r2SCAN+rVV10 shifted to the HSE06 gap predicts that C10H12BrNO2 (P21) has a refractive index at 589 nm (at 22° from a) of 1.68, a refractive index at 589 nm (along b) of 1.74 and a refractive index at 589 nm (at 29° from c) of 1.88.

r2SCAN+rVV10 shifted to the HSE06 gap gives Cs2MgI2Br2 (I4/mmm) a refractive index at 589 nm (across c) of 1.84 and a refractive index at 589 nm (along c) of 1.82.

r2SCAN+U shifted to the HSE06 gap gives CaMn2(PO4)2 (C2/c) a refractive index at 589 nm (at 20° from c) of 1.67, a refractive index at 589 nm (along b) of 1.68 and a refractive index at 589 nm (at 46° from a) of 1.68.

r2SCAN+rVV10 shifted to the HSE06 gap predicts that K3Pm2TbSe6 (C2/m) has a refractive index at 589 nm (perpendicular to the ab plane) of 2.32, a refractive index at 589 nm (along b) of 2.51 and a refractive index at 589 nm (along a) of 2.51.

r2SCAN+rVV10 shifted to the HSE06 gap predicts that C6H10N2O4 (Ibam) has a refractive index at 589 nm (along a) of 2.41, a refractive index at 589 nm (along b) of 2.08 and a refractive index at 589 nm (along c) of 1.88.

r2SCAN+rVV10 shifted to the HSE06 gap predicts that C22H28F2O9 (C2) has a refractive index at 589 nm (at 47° from c) of 1.58, a refractive index at 589 nm (along b) of 1.64 and a refractive index at 589 nm (at 42° from a) of 1.74.

r2SCAN+rVV10 shifted to the HSE06 gap gives potassium silver plutonium selenide (KAgPuSe3) (Cmcm) a refractive index at 589 nm (along a) of 2.38, a refractive index at 589 nm (along b) of 2.63 and a refractive index at 589 nm (along c) of 2.33.

r2SCAN+rVV10 shifted to the HSE06 gap predicts that C20H10N4O2 (P-1) has a refractive index at 589 nm (at 24° from a) of 1.62, a refractive index at 589 nm (at 42° from b) of 2.31 and a refractive index at 589 nm (at 36° from c) of 3.70.

r2SCAN shifted to the HSE06 gap gives RuAsTe (P21/c) a refractive index at 589 nm (at 54° from c) of 4.83, a refractive index at 589 nm (along b) of 5.32 and a refractive index at 589 nm (at 30° from a) of 5.08.

r2SCAN shifted to the HSE06 gap predicts that Rb2KTcO4 (I-4) has a refractive index at 589 nm (across c) of 1.97 and a refractive index at 589 nm (along c) of 1.83.

r2SCAN shifted to the HSE06 gap predicts that Ba3In2O4S2 (I4/mmm) has a refractive index at 589 nm (across c) of 2.33 and a refractive index at 589 nm (along c) of 2.46.

r2SCAN+U shifted to the HSE06 gap predicts that chromium oxide (CrO) (Cccm) has a refractive index at 589 nm (along a) of 2.52, a refractive index at 589 nm (along b) of 2.64 and a refractive index at 589 nm (along c) of 2.35.

r2SCAN shifted to the HSE06 gap gives SrLa3MgAlO8 (Amm2) a refractive index at 589 nm (along a) of 2.01, a refractive index at 589 nm (along b) of 2.01 and a refractive index at 589 nm (along c) of 2.07.

r2SCAN+rVV10 shifted to the HSE06 gap gives C30H18N6 (P-1) a refractive index at 589 nm (nearly perpendicular to the ac plane) of 1.62, a refractive index at 589 nm (at 24° from a) of 2.06 and a refractive index at 589 nm (at 25° from c) of 2.36.

r2SCAN shifted to the HSE06 gap gives SrAg2GeSe2S2 (C2) a refractive index at 589 nm (nearly perpendicular to the bc plane) of 2.57, a refractive index at 589 nm (at 9° from c) of 2.82 and a refractive index at 589 nm (along b) of 2.86.

r2SCAN shifted to the HSE06 gap gives Rb2KPuO5 (Immm) a refractive index at 589 nm (along a) of 2.02, a refractive index at 589 nm (along b) of 1.97 and a refractive index at 589 nm (along c) of 1.99.